Simulation summary

SrAu3Al2 (Cmcm) / DFT-r2SCAN / average Bader volume per Sr atom: 20.2 Å³ / average Bader volume per Au atom: 30.2 Å³ / average Bader volume per Al atom: 7.5 Å³